Ge diffusing by the vacancy mechanism in ZrSi$_{2}$ in Cmcm (on Si's site, paired with a Si vacancy, axes c < a < b) was studied in PBEsol on r2SCAN geometries (remark: not checked against measurements; activation energies built on it missed their lab check), where its in-plane migration barrier, (010) plane equals 1.18 eV, its upper-bound activation energy for migration in three dimensions equals 1.85 eV and its highest transition-state energy among the impurity hops, referenced to the ground-state impurity–vacancy complex equals 0.98 eV.